Simulation summary

compound; symmetry; case; method; remark; result
ordered InTe₀.₅Se₀.₅; P4mm, no. 99; -; DFT (LDA); -; "density of states within about 0.2 eV of the Fermi energy 0.395 states/eV per atom; average Fermi velocity 9.190 10⁵ m/s"
Ti₃V; Fm-3m, no. 225; -; DFT (LDA); -; "density of states within about 0.2 eV of the Fermi energy 2.002 states/eV per atom; average Fermi velocity 2.812 10⁵ m/s; max. atomic spin moment ms 0.000 μB"
V₂CSn MAX phase; P6₃/mmc, no. 194; -; LAK; -; density of states within about 0.2 eV of the Fermi energy 0.653 states/eV per atom
Rh₃Ta; P6₃/mmc, no. 194; -; LAK; -; density of states within about 0.2 eV of the Fermi energy 0.643 states/eV per atom
Sn₂La; Fd-3m, no. 227; at the lattice parameters of LaIn₂; AM05; -; density of states within about 0.2 eV of the Fermi energy 0.762 states/eV per atom
CoHf₄Si; I422, no. 97; at the lattice parameters of Ta₄CoSi; DFT-PBEsol; -; "density of states within about 0.2 eV of the Fermi energy 0.811 states/eV per atom; direction-averaged ωp 2.682 eV; in-plane Drude plasma frequency 2.096 eV; Drude plasma frequency for light polarized along c 3.577 eV; ρ0λ averaged over transport directions 18.01 10⁻¹⁶ Ω m²; basal-plane ρλ 26.62 10⁻¹⁶ Ω m²"
Ir₅Cr; Cmmm, no. 65; -; DFT-PBEsol; -; "density of states within about 0.2 eV of the Fermi energy 0.783 states/eV per atom; spin polarization around the Fermi energy 18.02 %; max. atomic spin moment ms 1.135 μB"
PdAu3Zn4; P4/mmm; -; hybrid DFT (HSE06); -; density of states within about 0.2 eV of the Fermi energy 0.228 states/eV per atom
HfGe₂; Fddd, no. 70; -; GAM; -; density of states within about 0.2 eV of the Fermi energy 0.323 states/eV per atom
ZrAs; R3m; -; DFT (r2SCAN); -; "density of states within about 0.2 eV of the Fermi energy 0.255 states/eV per atom; average Fermi velocity 3.169 10⁵ m/s; direction-averaged ωp 1.710 eV; in-plane Drude plasma frequency 1.853 eV; Drude plasma frequency for light polarized along c 1.380 eV; ρ0λ averaged over transport directions 55.11 10⁻¹⁶ Ω m²"
PbSn₃Rh₂; Fmm2, no. 42; -; r2SCAN-L; -; density of states within about 0.2 eV of the Fermi energy 0.440 states/eV per atom
Ti4TaCo3; P4/mmm; +1.6% uniaxial strain along [110]; DFT (r2SCAN); -; "density of states within about 0.2 eV of the Fermi energy 0.959 states/eV per atom; strain energy 1.594 meV per atom; σ (uniaxial, tension positive) 2.480 GPa"
CoCaGeSi₂; I4mm, no. 107; -; SCAN; -; density of states within about 0.2 eV of the Fermi energy 0.365 states/eV per atom
AgAu; Fd-3m, no. 227; -; WC; doubtful; density of states within about 0.2 eV of the Fermi energy 0.310 states/eV per atom
YCo3B2; P6/mmm; -; WC; -; density of states within about 0.2 eV of the Fermi energy 0.561 states/eV per atom
PtTe; Cmcm, no. 63; -; HISS+SOC; -; "density of states within about 0.2 eV of the Fermi energy 0.307 states/eV per atom; average Fermi velocity 9.629 10⁵ m/s"
TiTaGaC; P-3m1; +3% biaxial strain in the (0001) plane; DFT (LDA); -; "density of states within about 0.2 eV of the Fermi energy 0.329 states/eV per atom; strain energy 25.94 meV per atom; mean in-plane stress σ∥ (positive = tensile) 10.15 GPa"
GaSrB₂O₆; R-3, no. 148; biaxially strained by -0.5% in the (0001) plane; optB88-vdW; -; density of states within about 0.2 eV of the Fermi energy 0.705 states/eV per atom
InCu₂Sr₂; Immm, no. 71; -; optB86b-vdW; -; density of states within about 0.2 eV of the Fermi energy 0.547 states/eV per atom
SnIn₄Sb; P4/mmm, no. 123; -; DFT (r2SCAN); -; density of states within about 0.2 eV of the Fermi energy 0.494 states/eV per atom
Au₂Nb₃; I4/mmm, no. 139; -; OFR2; -; density of states within about 0.2 eV of the Fermi energy 0.679 states/eV per atom
L12 SnNi₃; -; biaxially strained by -1.5% in the (001) plane; OFR2; -; "density of states within about 0.2 eV of the Fermi energy 0.655 states/eV per atom; average Fermi velocity 1.541 10⁵ m/s; strain energy 4.930 meV per atom; mean in-plane stress σ∥ (positive = tensile) -4.528 GPa"
Nb₂Hf₂CN₃; P4/mmm, no. 123; -; DFT (r2SCAN); -; density of states within about 0.2 eV of the Fermi energy 0.409 states/eV per atom
InCo₂Mn; Fm-3m, no. 225; -; HSEsol; -; "density of states within about 0.2 eV of the Fermi energy 0.259 states/eV per atom; spin polarization around the Fermi energy -6.94 %; max. atomic spin moment ms 4.057 μB"